Crystal  Space group  Case  Functional  Root-mean-square displacement of Ag along one axis at 298 K by r2SCAN [Å]
KAgSe2  P4/mbm  element: Ag  r2SCAN+rVV10, harmonic  0.131
cesium silver selenide (CsAgSe)  P6$_3$/mmc, no. 194  -  r2SCAN+rVV10, harmonic  0.135